First-principles data

Within HSE06, Re2SCl12 (P21/m) is found to have a theoretical band gap of 2.6 eV. YAuGe (P63mc) was studied in r2SCAN, where its absorption of a small sphere in water (400 to 700 nm) equals 13 μm²/μm³ and its absorption of a small sphere in water (700 to 1350 nm) equals 1.8 μm²/μm³.